{"formula": "Cu2OSe", "sg": "I-42d", "xc": "r2SCAN", "volume [Å³ per atom]": 15}
{"formula": "Au2Cu2Sn", "sg": "I4mm", "xc": "HSE06", "volume [Å³ per atom]": 17}